Formula & Case & Functional & Bader charge of Te (ground state) [e] & Change in the Bader charge of Te (from the perfect crystal) [e] \\
\hline
CdTe & defect pair of H in an interstitial position and an As atom occupying a Te lattice site, charge 0, atom: Te with 4 Cd at 2.78 to 2.86 Å, 3.8 Å from the defect & r2SCAN meta-GGA & -0.59 & 0.01 \\